| compound | system | functional | remark | shortest bond length W-W [Å] | longest bond length W-W [Å] | bond length W-Si (to the adsorbate) [Å] |
|---|---|---|---|---|---|---|
| bare W(110) | surface W atom (bonded to 10 W, and to Si of the adsorbate; level with the adsorbate-free surface's top heavy atom) beside intact adsorbed SiF4, coverage 0.88 per nm² | r2SCAN+rVV10 | partly dissociated, with a bond stretched by over 18%; at best metastable, as a reacted form is lower | 2.70 | 3.26 | 2.55 |